r²SCAN with HSE06 band edges run on Ga2O3 (Pbcn), Sn on Ga's site, in the growth that favours it most finished: defect formation energy E^f for a mid-gap Fermi level = 0.03 eV